Calculated properties

When the (010) surface of CaCoSi2 [Cmcm] is calculated with DFT-r2SCAN (remark: on the first side of (010), N next to Ca, H to Ca and Si), the barrier to splitting adsorbed NH3 in r2SCAN is 0.69 eV and the transition-state energy for splitting NH3 in r2SCAN is -0.13 eV.
When Pd5Bi2 [I-42d, #122] is calculated with DFT-r2SCAN, the net moment is 0.0 μB per atom.
We ran DFT-r2SCAN on Zn4Ti3Ge3O16 [P1, #1] and found that its shear modulus is 77 GPa.
We ran DFT-r2SCAN on MnAuHg [I4mm, #107] and found that its largest atomic moment is 4.31 μB, its magnetisation is 0.96 T, its size of the spin polarisation at Fermi level is 22 % and its lead of parallel spins over the best other order is 48 meV per magnetic atom.